* diamond cubic Si [Fd-3m], interstitial Fe next to interstitial H, charge +2, spin 3/2, about Cs symmetry, nucleus: Si with 4 Si at 2.34 to 2.36 Å, 4.79 Å from the atom with the most spin, mean of 2 alike: hybrid DFT (HSE06) spin-up minus spin-down electron count in the atom's Voronoi cell 0.011 electrons, integrated s spin density inside the atomic PAW sphere 0.001 electrons, PAW-sphere p spin population of the atom 0.006 electrons